Simulation summary

Crystal & System & Method & Remark & Electronic reaction energy [eV] & Reaction free energy with each gas at 1 bar (200 °C) [eV] & Reaction free energy with each gas at 1 bar (300 °C) [eV] & Reaction free energy with each gas at 1 bar (400 °C) [eV] \\
\hline
overall reaction ZrI4(g) + 2 Si2H6(g) = ZrSi2(s) + 2 SiI2(g) + 6 H2(g) & - & rev-vdW-DF2 & this method missed its lab check, putting depositions too far uphill & 2.24 & -0.73 & -1.28 & -1.84 \\
the reaction Ni(PF3)4(g) + 2 SiH3N(CH3)2(g) → NiSi2(s) + 2 HN(CH3)2(g) + 4 PF3(g) + 2 H2(g) & - & RPBE//rev-vdW-DF2 & this method missed its lab check, putting depositions too far uphill & 0.62 & -2.90 & -3.58 & -4.26 \\
reaction Ni(tmeda)Cl2(g) + 1/5 (CH3)3CNH2(g) → Ni(s) + 4/5 tmeda(g) + 7/10 C2H4(g) + 3/5 HCN(g) + 2 HCl(g) & tmeda: tetramethylethylenediamine & RPBE//rev-vdW-DF2 & this method missed its lab check, putting depositions too far uphill & 1.84 & -0.80 & -1.26 & -1.73 \\